{"compound": "clean (110) surface of molybdenum in comparison with amorphous SiO2 bearing 4.1 OH per square nanometer", "system": "initial uptake of MoOF4 after the inhibitor acetylacetone (enol) (100 Pa; a layer with a one-molecule gap in each cell wherever it stays), precursor partial pressure 10 Pa", "method": "transition-state theory on rev-vdW-DF2//r2SCAN+rVV10 (no better than guessing on published processes)", "remark": "this method missed its lab check on sticking probabilities; first steps on ideal surfaces, not a film's selectivity; one patch of a glass that a learned potential made; the slab has a lower form; this approach missed its lab check on selectivity; uptake on Mo(110) may be too high", "log10 of the relative uptake rate on Mo(110) versus SiO2 at 250 °C": 0.7, "log10 of the relative uptake rate on Mo(110) versus SiO2 at 400 °C": 1.5}